First-principles data

| Compound | Space group | Theory | Remark | Magnetization M [μB per atom] |
|---|---|---|---|---|
| CsAgCu₂Te₂ | C2/m, #12 | r2SCAN+rVV10 | - | 0.0 |
| CuRhO(AsO₄) | C2/c, #15 | DFT-r2SCAN | - | 0.0 |
| LuYO₃ | R3̄, #148 | r2SCAN+U | - | 0.0 |
| Zr₃Si₂B₄ | Cmmm, #65 | DFT-PBE | - | 0.0 |
| elpasolite Rb2KScF6 | Fm-3m | DFT-PBE | - | 0.0 |
| La₂Pt₂Sn | Immm, #71 | DFT-r2SCAN | - | 0.0 |
| Ba₈Co₈O₂₃ | Cm, #8 | r2SCAN+U | the magnetic order is undecided | 0.0 |
| MnV2Te3 | P-3m1 | DFT-r2SCAN | - | 0.0 |